LaIrZn (P-6m2) | HSE06 hybrid DFT (remark: doubtful) | mean magnitude of the group velocity on the Fermi surface 4.607 10⁵ m/s
ZrPb (Cmcm) | r2SCAN meta-GGA (remark: doubtful) | mean magnitude of the group velocity on the Fermi surface 3.342 10⁵ m/s
MgZr3 (Pmm2) | r2SCAN meta-GGA | mean magnitude of the group velocity on the Fermi surface 1.982 10⁵ m/s | isotropically averaged Drude plasma energy 2.432 eV | direction-averaged ρλ 21.50 10⁻¹⁶ Ω m²
TiTaCu2 (P-6m2) | HSE06 hybrid DFT (remark: doubtful) | mean magnitude of the group velocity on the Fermi surface 3.664 10⁵ m/s
CaZn2In (Fm-3m) | r²SCAN-L (remark: doubtful) | mean magnitude of the group velocity on the Fermi surface 10.33 10⁵ m/s
ordered Ti0.25Zr0.75 (Pmm2) | DFT (PBEsol) (remark: doubtful) | mean magnitude of the group velocity on the Fermi surface 2.486 10⁵ m/s
ordered W0.5Mo0.5 (Fd-3m) | DFT (PBEsol) (remark: doubtful) | mean magnitude of the group velocity on the Fermi surface 4.853 10⁵ m/s
RuAu3 (Pm-3m) | r²SCAN+rVV10 | mean magnitude of the group velocity on the Fermi surface 2.589 10⁵ m/s | isotropically averaged Drude plasma energy 4.310 eV | direction-averaged ρλ 9.064 10⁻¹⁶ Ω m²
Au2MgZn (P4/mmm) | DFT-LDA (remark: doubtful) | mean magnitude of the group velocity on the Fermi surface 13.42 10⁵ m/s
W3Ti (Fm-3m), at the lattice parameters of W3Mo | r²SCAN+SOC | mean magnitude of the group velocity on the Fermi surface 5.534 10⁵ m/s
ZrAl2 (P6/mmm) | HISS (remark: doubtful) | mean magnitude of the group velocity on the Fermi surface 8.042 10⁵ m/s
AuPAs (P3m1) | r2SCAN meta-GGA (remark: doubtful) | mean magnitude of the group velocity on the Fermi surface 10.55 10⁵ m/s
Al2In (C2/m) | HSE06 hybrid DFT (remark: doubtful) | mean magnitude of the group velocity on the Fermi surface 14.63 10⁵ m/s
vulcanite CuTe (Pmmn) | HSE12s+SOC | mean magnitude of the group velocity on the Fermi surface 8.747 10⁵ m/s
WTi (Fd-3m) | DFT (PBEsol) (remark: doubtful) | mean magnitude of the group velocity on the Fermi surface 4.102 10⁵ m/s
Sc2RhZn (P4/mmm) | HSE06 hybrid DFT (remark: doubtful) | mean magnitude of the group velocity on the Fermi surface 5.918 10⁵ m/s
CaNiLiGa (R3m), at the lattice parameters of SrNiLiGa | DFT (PBEsol) (remark: doubtful) | mean magnitude of the group velocity on the Fermi surface 4.300 10⁵ m/s
ordered FeSn0.5Ge0.5 (P4/mmm) | vdW-DF3-opt1 (remark: doubtful) | mean magnitude of the group velocity on the Fermi surface 1.823 10⁵ m/s
SrGe2Bi (P4/mmm) | LAK (remark: doubtful) | mean magnitude of the group velocity on the Fermi surface 5.724 10⁵ m/s
LaBr2 (R3m), -1.2% biaxial strain in the (0001) plane | HSE06+D3(BJ) | mean magnitude of the group velocity on the Fermi surface 1.698 10⁵ m/s | ΔE vs. the undeformed cell 1.864 meV per atom | direction-averaged in-plane stress σ_ip (positive for tension) -0.767 GPa
Nb2MoZn (P4/mmm), -0.75% uniaxial deformation along [110] | BEEF-vdW (remark: doubtful) | mean magnitude of the group velocity on the Fermi surface 3.933 10⁵ m/s
Zr2MgAl (Cmmm), at the lattice parameters of Zr2ZnAl | HSE06 hybrid DFT (remark: doubtful) | mean magnitude of the group velocity on the Fermi surface 3.939 10⁵ m/s
Zn3Si (Cmmm), at the lattice parameters of Cu3Si | HSE06 hybrid DFT (remark: doubtful) | mean magnitude of the group velocity on the Fermi surface 14.33 10⁵ m/s
ordered YTe0.5Se0.5 (R3m), +1.5% uniaxial deformation along [11-20] | r2SCAN meta-GGA (remark: doubtful) | mean magnitude of the group velocity on the Fermi surface 2.803 10⁵ m/s
LaCu (P63/mmc), on the lattice of LaIr | HSEsol (remark: doubtful) | mean magnitude of the group velocity on the Fermi surface 3.690 10⁵ m/s
L12 PtPd3, biaxially strained by -3% in the (001) plane, cell otherwise fixed | SCAN (remark: doubtful) | mean magnitude of the group velocity on the Fermi surface 2.868 10⁵ m/s
VZn (P21/m) | optPBE-vdW (remark: doubtful) | mean magnitude of the group velocity on the Fermi surface 2.218 10⁵ m/s
Hf2MoFe (Fm-3m) | DFT (PBEsol) (remark: doubtful) | mean magnitude of the group velocity on the Fermi surface 3.808 10⁵ m/s
ordered Ba0.5Sr0.25Ca0.25 (F-43m) | AM05+SOC (remark: doubtful) | mean magnitude of the group velocity on the Fermi surface 1.957 10⁵ m/s
WZrGe2 (P-6m2) | optB88-vdW | mean magnitude of the group velocity on the Fermi surface 3.677 10⁵ m/s
Sr2LaCu (P4mm) | HSE06 hybrid DFT (remark: doubtful) | mean magnitude of the group velocity on the Fermi surface 2.227 10⁵ m/s
PtSb2 (Fm-3m) | rev-vdW-DF2 (remark: doubtful) | mean magnitude of the group velocity on the Fermi surface 7.133 10⁵ m/s